First-principles data

| compound | symmetry | case | method | remark | result |
|---|---|---|---|---|---|
| Mg2TiSn | P4/mmm | - | PBEsol | - | C13 37.60 GPa; C33 132.3 GPa; C44 56.94 GPa; ħω_p (directional average) 3.937 eV; ħω_p,ab 4.162 eV; c-axis unscreened plasma energy 3.442 eV |
| In4NP2As | Cm | - | HSE06 | - | volume 23.4 A^3/atom |
| L12-ordered Au3Cu | - | uniaxial strain ε = -3% along [111] | PBEsol | doubtful | average DOS within approximately ±0.2 eV of the Fermi level 0.289 states/eV per atom; average vF 8.803 10⁵ m/s; strain energy 3.789 meV per atom |
| MgScPtAu | F-43m | - | HSE06 | - | formation energy from the elements -0.97 eV/atom |
| Cd2MnS3 | P63mc | - | HSE06 | not the ground state | formation energy from the elements -0.91 eV/atom |
| Ti4C2PSe | P-6m2 | - | MACE-MPA-0 (machine-learned potential) | - | G_VRH 117.0 GPa; VRH Young's modulus 286.9 GPa; C11 313.8 GPa; C12 88.44 GPa; C13 116.9 GPa; C33 300.5 GPa |
| Ba4N3F | Pm-3m | - | LDA | - | average DOS within approximately ±0.2 eV of the Fermi level 1.244 states/eV per atom |
| Mg2SiTe4 | I-42m | - | r²SCAN | - | volume 34.7 A^3/atom |
| trichromium silicide | Pm-3n | -2.4% (110) biaxial strain | LDA | - | average DOS within approximately ±0.2 eV of the Fermi level 0.620 states/eV per atom; strain energy 23.36 meV per atom; average of the two in-plane principal stresses (tension taken as positive) -14.68 GPa |
| ScTlGeBr6 | P312 | - | r²SCAN | - | minimum optical phonon frequency ω_min at the Γ point (imaginary modes negative) 17.17 cm⁻¹; relative permittivity εr (electronic contribution, averaged over directions) 4.243; orientationally averaged refractive index in the long-wavelength limit 2.060 |
| BaTiV2O8 | P-3m1 | - | PET-OMAD-S (machine-learned potential) | - | G_VRH 31.65 GPa; VRH Young's modulus 82.97 GPa; C11 143.0 GPa; C12 73.03 GPa; C13 38.74 GPa; C33 96.31 GPa |
| ZrTi2Te6 | P-31m | - | r2SCAN+rVV10 | - | volume 28.5 A^3/atom |